compound, symmetry, system, theory, remark, result
"first intermediate (IM1) of the aqueous Si(OH)F2-OSiH3 + HF reaction (Si–O cleavage, SiO2 cluster model)", -, "no further explicit waters, etchant at 1 mol/L, associative path; at this point: adduct", B3LYP-D4/C-PCM, -, Si-O distance (bond to the leaving group) 1.599 Å
amorphous In-Ga-Zn-O (In:Ga:Zn = 1:4:1), -, "O atom (bonded to 2 Ga and 1 Zn; 3.00 Å from the defect) at interstitial H (charge +1; as a hydroxyl; nearest metals Ga at 2.4 Å, Ga at 2.4 Å, Ga at 2.7 Å, In at 3.1 Å and Ga at 3.1 Å)", DFT-r2SCAN, "not checked against measurements; a learned potential made the glass; without the cell's charged background, about 0.2 eV higher per unit of positive charge; with the core hole its sign may differ", initial-state O 1s binding-energy shift (relative to its element's mean in the defect-free film) 0.07 eV; initial-state O 1s binding-energy shift (relative to the same atom without the defect) -0.01 eV
a bilayer of WSSe (Se-W-S from the bottom) on WSSe (S-W-Se from the bottom) midway between AbA BcB and AbA CaC stacking, -, "at -4% biaxial strain, sites lettered from the bottom, anions in capitals", DFT (LDA), not checked against measurements, energy relative to AbA BcB stacking 12.91 meV per unit cell; interlayer spacing between the facing atomic planes 3.331 Å
a parallel bilayer of GaSe-type GaTe in AbbA AbbA stacking, -, "sites lettered from the bottom, anions in capitals", optB86b-vdW, not checked against measurements; sensitive to the choice of valence shells, energy relative to AbbA BccB stacking 90.35 meV per unit cell; interlayer spacing between the facing atomic planes 4.210 Å
Si–N bond scission by aqueous HF/HCl in the SiN_x model cluster Si(NHSiH3)2(NH2)-NHSiH3, -, "3 further explicit waters, etchant at 1 mol/L, its parts already together, associative path", r2SCAN-D4/SMD//B3LYP-D4, this method missed its lab check; the change with temperature is unreliable; ωB97M-V's Si-N barriers are far below those from measured etch rates, "log10 of the Eyring rate per bond in s⁻¹ (80 °C, 1 mol/L of preassociated etchant) 8.9"
"hydroxylated rutile SnO2(110), with 4.7 terminal OH and 4.7 bridging OH per nm²", -, "surface O atom (bonded to H and Sn, and to Al of the adsorbate; donating an H bond to O; 0.1 Å above the adsorbate-free surface's top heavy atom) beside the adsorbed product of the step O-H* + AlMe3 → O-AlMe2* + CH4, coverage 0.78 per nm²", r2SCAN on r2SCAN+rVV10 geometries, the product may have lower forms, "Bader charge of O (ground state) -1.40 e; Bader charge of O (with the core hole, counting its charge) -0.87 e"
amorphous In-Ga-Zn oxide (In:Ga:Zn = 1:3:2), -, "36 Ga atoms, defect-free, quenched sample 6", DFT-r2SCAN, such values missed their lab check; a learned potential made the glass, mean size of the quadrupole coupling C_Q of ⁷¹Ga (over all) 16.2 MHz; mean size of the quadrupole coupling C_Q of ⁷¹Ga (over the 26 bonded to 4 O) 16.7 MHz; mean size of the quadrupole coupling C_Q of ⁷¹Ga (over the 10 bonded to 5 O) 14.9 MHz
2H-WSe2 (P63/mmc) with V on 12.5% of the W sites (2.0×10²¹ cm⁻³), -, "bulk layered crystal, periodic array of neutral dopants, at the undoped r2SCAN+rVV10 lattice, no spin-orbit coupling", HSE06 on r2SCAN+rVV10 geometries, not checked against measurements; the valence band edge is ill-defined, shift on doping of the lowest level into which the valence band edge splits (minority spin) -0.604 eV; spectral weight of the lowest level into which the valence band edge splits (minority spin) 26 %; shift on doping of the second-lowest level into which the valence band edge splits (minority spin) 0.687 eV; spectral weight of the second-lowest level into which the valence band edge splits (minority spin) 73 %
"initially bare Si(111), with adatoms and rest atoms (2×2), after adsorbing 2.6 Br per nm²", -, "reaction 1/2 Br2(g) → Br(surface), 1.53 nm² cell", rev-vdW-DF2//r2SCAN+rVV10, r2SCAN+rVV10 missed its lab check on metals, mean reaction energy (from zero up to this coverage) -2.22 eV; mean reaction energy (from 1.3 per nm² up to this coverage) -2.26 eV
amorphous In-Ga oxide (In:Ga = 3:1), -, "In atom (bonded to 5 O; 2.40 Å from the defect) at an O vacancy with one H 3.2 Å away (charge -1; as H on metal; the missing O was bonded to 4 In; the metals nearest to the vacant site are In at 1.8 Å, In at 1.8 Å, In at 2.4 Å, In at 3.8 Å and In at 3.8 Å)", DFT-r2SCAN, "not checked against measurements; a learned potential made the glass; metals trap two of the electrons, and in HSE06 such forms are almost never as stable as charge +1; without the cell's charged background, about 0.2 eV higher per unit of positive charge; with the core hole its sign may differ", initial-state In 1s binding-energy shift (relative to its element's mean in the defect-free film) -0.41 eV; initial-state In 1s binding-energy shift (relative to the same atom without the defect) -0.15 eV
gaseous WF6(NMe3), -, name: hexafluoro(trimethylamine)tungsten, binary-encounter-Bethe (BEB) theory on G0W0 levels//ωB97X-D3(BJ), not checked against measurements, total electron-impact ionization cross section at 100 eV 21.7 Å²; total electron-impact ionization cross section at 200 eV 19.0 Å²; total electron-impact ionization cross section at 500 eV 12.1 Å²; total electron-impact ionization cross section at 1000 eV 7.61 Å²
zinc-blende ZnS, -, interstitial Si, r2SCAN with HSE06 band edges, a lower state may be missing; the host's gap may be too narrow, transition level above valence band (0/-1) 2.87 eV; transition level below conduction band (0/-1) 0.50 eV
amorphous In-Ga-Zn-O (In:Ga:Zn = 4:2:3), -, "In atom (bonded to 5 O; 2.51 Å from the defect) at an O vacancy holding two H (charge 0; as two H on metals; the missing O was bonded to 1 In, 1 Ga and 2 Zn; nearest metals Ga at 1.6 Å, Zn at 1.9 Å, In at 2.5 Å, Zn at 2.7 Å and Zn at 3.4 Å)", DFT-r2SCAN, "such values missed their lab check, which had only other elements; a learned potential made the glass", quadrupole coupling C_Q of ¹¹⁵In -161 MHz; field-gradient asymmetry η 0.67
"the third transition state in the aqueous cleavage of the Si-C bond of SiF3-CH2NH2 (a cluster model of a low-k film, as made or after a plasma) by water", -, "3 further explicit waters, in pure water, associative path; at this point: Si-C breaks and H transfer", B3LYP-D4/C-PCM, -, Si-C distance (bond to the leaving group) 2.445 Å; magnitude of the imaginary frequency 1133 cm-1
Si vacancy near the SiO2-covered polar faces of 4H-SiC, -, "0.7 Å into the 4H-SiC from interface 1, the Si face, (0001), of 4H-SiC against SiO2", TASK, one site in one model; a metastable level in HSE06; includes a wider rearrangement of the stack; its rebonding leaves an atom further out short of a bond; a broken-symmetry spin state; the same calculation in HSE06 missed its lab check, transition level above valence band of 4H-SiC (-1/-2) 1.66 eV
"Ir(111), with a quarter layer of O in fcc hollows (2×2)", -, "C atom (bonded to 3 H and C; C-C 1.52 Å; one of 2 alike) of intact adsorbed tBuNH2, coverage 0.98 per nm²", PBEsol ΔSCF on r2SCAN+rVV10 geometries, not checked against measurements, "core-level C 1s binding-energy shift (relative to C bonded to 3 H and C in gaseous tBuNH2, after adding the adsorbate-free surface's work function) -0.35 eV"
wurtzite gallium nitride, -, "N–Ge defect pair (N(i)–Ge(Ga)), net spin 1 μB at charge +1 and 0 μB at charge 0", DFT-HSE06, "the carrier changes its orbital on the way; such barriers missed their lab check, and real ones can be far lower", classical capture barrier from the configuration-coordinate curves (electron capture at charge +1) 0.14 eV; Marcus capture barrier (electron capture at charge +1) 0.11 eV; Marcus capture barrier (hole capture at charge 0) 0.32 eV
"Sn substituting for In, with F added, near the a-HfO2/a-In2O3 interface", -, 3.0 Å into the amorphous In2O3 from interface 1, DFT-HSE06, one site in one model, net spin moment (charge state +2) 0.00 μB
aqueous scission of the germanium–silicon bond in GeH(SiH3)(OH)-SiH3 (a molecular model for SiGe) by HF in the presence of H3O⁺, -, "3 further explicit waters, etchant at 1 mol/L, its parts already together, direct path with no adduct", ωB97M-V/SMD//B3LYP-D4, this method missed its lab check; ωB97M-V's barriers for Ge and SiGe are far above those from measured etch rates, "Gibbs energy barrier at 25 °C (largest rise from the reactants or any minimum reached first) 152.8 kJ/mol; log10 of the Eyring rate per bond in s⁻¹ (25 °C, 1 mol/L of preassociated etchant) -14.0"
reaction AlH(Me-amd)* → AlH* + Me-amd* on Al-terminated NiAl(100), -, "Me-amd: N,N'-dimethylacetamidinate", rev-vdW-DF2, -, Al-N distance in the transition state (breaking bond) 2.53 Å; magnitude of the transition state's imaginary frequency (rigid slab) 78 cm-1; net Bader charge on the adsorbate in the transition state -1.21 e; zero-point correction to the forward barrier 0.00 eV
clean alpha-Al2O3 (1-102), -, "ordered monolayer of the carboxylic acid C11H5F17O2 (R-COOH → RCOO* + H*, R = 1H,1H,2H,2H-perfluorodecyl, H* on a surface anion), 2.05 molecules per nm², 1 per cell", r2SCAN+rVV10 on rev-vdW-DF2 geometries, this kind of calculation missed its lab check; such changes were mostly too negative, "change in work function on coating (the step in the vacuum level, with no band bending) -1.09 eV"
gaseous Nb(SiH3NC(CH3)3)(N(CH3)2)3(SiH3), -, -, ωB97X-D3(BJ), -, dipole moment 3.96 D
rhenium (Re), "P6_3/mmc, #194", Rh dissolved, optB86b-vdW on r2SCAN geometries, the same calculation in r2SCAN missed its lab check on differences between solutes, "equilibrium activation energy of diffusion by vacancies, from its most stable site 5.32 eV"
Al(CH2CHCH2)I2(ads) → Al(CH2CHCH2)I(ads) + I(ads) on Al-terminated Ni2Al3(10-11), -, -, optB88-vdW//rev-vdW-DF2, this method puts whole depositions too far uphill, reaction energy (each species adsorbed separately) -0.32 eV